Simulation summary

r²SCAN+rVV10 predicts that the etch step CF4(g) → CF3 (near the surface, with no covalent bond to it) + F (on 1 Cu), with the surface's Cu-Cu and Cu-Cu formed (CF4 breaking its C-F bond) on (111) face of Cu$_{2}$O with no preadsorbed species (1.24 nm² surface cell) (remark: the surface is metastable, as it has a lower form; charges from the smooth valence density) has a Bader effective charge of the reacting Cu atom at the reaction's saddle point of 0.63 e, a Bader effective charge of the reacting O atom at the reaction's saddle point of -1.02 e, a Bader effective charge of the reacting C atom at the reaction's saddle point of 2.11 e and a Bader effective charge of the reacting F atom at the reaction's saddle point of -0.67 e.